[optB88-vdW//rev-vdW-DF2] C5H4C2H5 adsorbate layer on the rhodium (100) surface, 1.16 nm² cell (remark: not checked against measurements): ΔE_f per adsorbate at 0.9 nm^-2 vs. CH4(g) and H2(g), mean = 4.24 eV, ΔE_f per adsorbate at 1.7 nm^-2 vs. CH4(g) and H2(g), mean = 4.27 eV, ΔE_f per adsorbate at 2.6 nm^-2 vs. CH4(g) and H2(g), mean = 4.48 eV, ΔE_f per adsorbate at 3.4 nm^-2 vs. CH4(g) and H2(g), mean = 4.87 eV
[optB88-vdW//rev-vdW-DF2] CN-covered Al-terminated NiAl(100), 1.0 nm² cell (remark: not checked against measurements; the surface itself rearranges; at best metastable in rev-vdW-DF2): coverage-dependent average formation energy per adsorbate, θ = 10.0 nm⁻², relative to CH4, NH3 and H2 in the gas phase = 2.16 eV, coverage-dependent average formation energy per adsorbate, θ = 12.1 nm⁻², relative to CH4, NH3 and H2 in the gas phase = 2.48 eV